Computed values

Q: What does HSE06+D3 give for CS2 (space group Cmce)?
A: The calculated direct gap E<sub>g</sub>,dir is 4.254 eV and the directionally averaged hole effective mass (harmonic mean) is 1.601 m₀.